DFT results

When unstrained Ti0.625Mo0.375 (alloy, bcc, Im-3m) is measured, the band gap is 0 eV (a metal, no gap). When Ti5Mo3 (P4/mmm) (-0.75% uniaxial strain along [001]) is calculated with DFT-HSE06, the calculated band gap is 0.0 eV. We ran DFT-r2SCAN on ReO3-type iron(III) fluoride (Pm-3m) (↑↓↑↓ spin order) and found that its calculated band gap is 1.1 eV.